Computed values

## non-crystalline InGaZnO4 formed by cooling at 270 kelvin per picosecond, O atom (bonded to 1 In and 2 Ga; 2.65 Å from the defect) at an O vacancy holding two H (charge 0; as two H on metals; the missing O was bonded to 1 In, 1 Ga and 2 Zn; nearest metals Ga at 1.8 Å, Zn at 2.0 Å, In at 2.2 Å, Zn at 2.3 Å and In at 3.6 Å)
DFT (r2SCAN) results
remark: such values missed their lab check; a learned potential made the glass
¹⁷O quadrupole coupling constant (C_Q): 6.35 MHz
asymmetry η_Q of the quadrupole coupling tensor: 0.35